DFT results

| crystal | symmetry | case | method | remark | result |
|---|---|---|---|---|---|
| ordered In0.4Al0.6As0.8P0.2 | No. 44 | - | MACE-MPA-0 (machine-learned potential) | - | volume 24.9 Å³/atom |
| ordered W0.5Mo0.5Se2 | No. 59 | atomically thin sheet, 1-layer | rev-vdW-DF2 | - | electron affinity 3.93 eV |
| RbYCdN2 | Pmm2 | - | DFT (PBE) | - | calculated gap between filled and empty levels 0.174 eV |
| WMo3 | Cmme | - | EAM (force field) | - | bulk modulus 276 GPa |
| ordered W0.5Mo0.5Te2 | No. 51 | atomically thin sheet, 2L | rev-vdW-DF2 | - | ionization energy 4.97 eV |
| GeSi2 | Cm | neutral Si vacancy (site 2 of 8), 36-atom cell | DFT (LDA) | doubtful | net spin moment of the cell 0.277 μB; largest spin moment on one atom 0.084 μB |
| ClFNa2 | No. 123 | - | optB88-vdW | - | shear modulus (Hill average) 21.44 GPa; Young's modulus (Hill average) 53.10 GPa; Poisson's ratio (Hill average) 0.238; longitudinal speed of sound in a polycrystal 5.225 km/s; transverse speed of sound in a polycrystal 3.063 km/s; elastic Debye temperature 384.1 K |
| Pt2Si3 | P63/mmc | (0001) surface, 18.2 Å film | revPBE+SOC | - | work function 4.18 eV |